Calculated properties

| compound | symmetry | case | theory | lattice constant a [Å] | lattice constant c [Å] | density [g/cm³] | mean distance to the nearest neighbour [Å] | shortest distance from Ga to its first shell of neighbours [Å] | longest distance from Ga to its first shell of neighbours [Å] |
|---|---|---|---|---|---|---|---|---|---|
| GaSc2N3 | I4/mmm, tetragonal | (001) plane strained biaxially by +1% | HSE06 | 3.165 | 13.04 | 5.130 | 2.120 | 2.121 | 2.238 |